Calculated properties

ordered Sb2Se0.5Te2.5 [Imm2, orthorhombic]
functional: WC
remark: doubtful: it includes the strain energy of another functional's geometry
heat of formation: -0.02 eV atom⁻¹

Ga4Au4Ca2LaSr [C2/m, monoclinic]
functional: SOGGA
remark: doubtful: it includes the strain energy of another functional's geometry
heat of formation: -0.67 eV atom⁻¹

GaAlHgTe2Se2 [P1, triclinic]
functional: DFT-PBEsol
heat of formation: -0.44 eV atom⁻¹

GaTi3C [Cmcm, orthorhombic]
functional: r2SCAN+D3(BJ)-ATM
heat of formation: -0.80 eV atom⁻¹

Pt4RhCuTi6 [I4/mmm, tetragonal]
functional: r2SCAN+SOC
heat of formation: -0.77 eV atom⁻¹

GaCu4Pt [P-3m1, trigonal]
functional: SG4
remark: doubtful: it includes the strain energy of another functional's geometry
heat of formation: -0.17 eV atom⁻¹

Y4SeS3Te2 [C2, monoclinic]
functional: PET-OMAD-S (machine-learned potential)
heat of formation: -1.85 eV atom⁻¹

W5Mo2C7 [P-6m2]
functional: PET-OMAD-S (machine-learned potential)
heat of formation: -0.23 eV atom⁻¹

TiSiO4 [F-43m]
functional: hybrid DFT (HSE06)
heat of formation: -3.04 eV atom⁻¹

Ni5SnSe2 [I4/mmm], sheet, 1 layer
functional: hybrid DFT (HSE06)
remark: doubtful: it includes the strain energy of another functional's geometry
heat of formation: -0.29 eV atom⁻¹

ReOF2 [C2/m, monoclinic]
functional: rVV10
heat of formation: -1.96 eV atom⁻¹

AuPt2La2 [P4/mbm, tetragonal]
functional: PET-OMAD-S (machine-learned potential)
heat of formation: -1.01 eV atom⁻¹

scheelite-type MoCaO4 [I41/a, tetragonal]
functional: WC
remark: doubtful: it includes the strain energy of another functional's geometry
heat of formation: -2.60 eV atom⁻¹
experimental value: formation enthalpy = -1541.4 kJ/mol, or -2.6626 eV/atom (single crystal, 298 K)

AgIrLa2 [R-3m, rhombohedral]
functional: DFT (r2SCAN)
heat of formation: -0.56 eV atom⁻¹

BaCo2B2 [I4/mmm]
functional: r2SCAN+rVV10
heat of formation: -0.24 eV atom⁻¹

Al2Pd3Hf [P-3m1, trigonal]
functional: SevenNet-0 (machine-learned potential)
heat of formation: -0.85 eV atom⁻¹

RhSrBaGe [R3m, rhombohedral]
functional: hybrid DFT (HSE06)
remark: doubtful: it includes the strain energy of another functional's geometry
heat of formation: -0.57 eV atom⁻¹

Pd8Pt2Rh [C2/m, monoclinic]
functional: PET-MAD-S 1.6 (machine-learned potential)
heat of formation: -0.01 eV atom⁻¹

InCu2Sc2 [P4/mbm, tetragonal]
functional: MACE-MPA-0 (machine-learned potential)
heat of formation: -0.39 eV atom⁻¹

PtGe2 [Pnnm, orthorhombic]
functional: WC
remark: doubtful: it includes the strain energy of another functional's geometry
heat of formation: -0.33 eV atom⁻¹

InAg2 [Pnma, orthorhombic]
functional: DFT (r2SCAN)
heat of formation: -0.04 eV atom⁻¹

CsFeF4 [Pbcm]
functional: WC
remark: not the ground state; doubtful: it includes the strain energy of another functional's geometry
heat of formation: -2.38 eV atom⁻¹

MoPt2Si2Ge [Pmc21]
functional: DFT-PBEsol
heat of formation: -0.61 eV atom⁻¹

WGe2 [Pnma, orthorhombic]
functional: PET-OMat-S (machine-learned potential)
heat of formation: 0.09 eV atom⁻¹